First-principles data

Task: estimate the GGA-PBE result for MgZn2O3 [P3m1, #156].
Answer: elastic constant C33 213.8 GPa and elastic constant C44 36.59 GPa

Task: estimate the MACE-MPA-0+D3(BJ) (machine-learned potential) result for a 2D form of Sb2Te3 (isotropic in-plane strain of +3%).
Answer: E(ε) − E(0) 11.10 meV atom⁻¹ and average in-plane stress σ2D (+ tensile, − compressive) 1.788 N/m